Simulation summary

Calculations on SnBi3 (space group Pmm2) with r2SCAN+rVV10 yield an average net Bader charge per Sn atom of 0.15 e and an average net Bader charge per Bi atom of -0.05 e.

With r2SCAN+rVV10, we obtain for EuSrBr4 (space group No. 10) a net magnetization of 1.17 Bohr magnetons per atom.

Calculations on Sr4SiAs4 (space group No. 218) with r2SCAN+rVV10 shifted to the HSE06 gap yield a refractive index extrapolated to infinite wavelength of 2.85, a high-frequency relative permittivity of 8.10, a real refractive index (589 nm) of 3.57, an absorption threshold for vertical transitions at α = 1 μm⁻¹ of 1.88 eV, a theoretical excess of the optical onset over the energy gap of 0.15 eV and an absorption threshold for vertical transitions at α = 10 μm⁻¹ of 2.26 eV.

With DFT (r2SCAN), we obtain for Mn5V4Ti (space group No. 123) an unscreened intraband plasma energy of 3.85 eV, a smallest eigenvalue of the unscreened plasma frequency tensor of 3.60 eV, a lowest-energy plasmon of 16.37 eV, an αs (opaque sample) of 44 %, a daylight transmittance of a 10 nm film of 25 % and a width of the energy range where the principal components of Re ε differ in sign of 0.00 eV.

Calculations on UBeBaS4 (space group No. 11) with hybrid DFT (HSE06) yield a theoretical energy gap of 1.94 eV.

With DFT (r2SCAN), we obtain for Pt3Ba4Ge (space group No. 25) an Im ε_inter at ħω = 0.5 eV of 15, an Im ε_inter at ħω = 0.75 eV of 17, an Im ε_inter at ħω = 1 eV of 15, an Im ε_inter at ħω = 1.25 eV of 13, an Im ε_inter at ħω = 1.5 eV of 13 and an Im ε_inter at ħω = 2 eV of 11.

Calculations on UIn2NaI6 (space group No. 146) with r2SCAN+U yield a magnetic polarization J of 0.077 T.

With DFT (r2SCAN), we obtain for Ag7As (space group Fm-3m) an unscreened intraband plasma energy of 6.06 eV, a Q_LSP (−ε′/ε″) at 633 nm of 1.2, an αs (opaque sample) of 25 %, a daylight transmittance of a 10 nm film of 30 % and an average interband dielectric loss factor ε″ over the 800–2500 nm band of 48.

With r2SCAN shifted to the HSE06 gap, we obtain for InGaMoO6 (space group P42nm) a refractive index extrapolated to infinite wavelength of 2.35, a high-frequency relative permittivity of 5.54, a real refractive index (589 nm) of 2.49, a Δn(λ → ∞) of 0.052, a Δn(589 nm) of 0.033 and an absorption threshold for vertical transitions at α = 1 μm⁻¹ of 3.13 eV.

Calculations on PdRuScY (space group No. 216) with DFT (r2SCAN) yield a formation energy from the elements of -0.68 eV per atom.

Calculations on TaRu2Rh (space group P4/mmm) with DFT (r2SCAN) yield a density of states at the Fermi energy of 0.93 per eV per atom.

Calculations on YbFrS2 (space group No. 166) with r2SCAN+rVV10 yield a net magnetization of 0.00 Bohr magnetons per atom.

With DFT (r2SCAN), we obtain for GaScGe (space group No. 63) a formation energy from the elements of -0.56 eV per atom.

Calculations on SnRu5Nb2B2 (space group No. 127) with DFT (r2SCAN) yield a formation energy from the elements of -0.47 eV per atom.

Calculations on Ti8C5O3 (space group R-3m) with DFT (r2SCAN) yield a ρλ figure of merit along the worst transport axis of 19.3 ×10⁻¹⁶ Ω m².

With r2SCAN+rVV10 shifted to the HSE06 gap, we obtain for NpCu2Ba2Se5 (space group No. 12) a refractive index n for 589 nm light polarised at 13° to the c axis of 2.58, a 589 nm refractive index along an indicatrix axis inclined at 12° to b of 2.78 and a n (λ = 589 nm, E at 40° to a) of 2.81.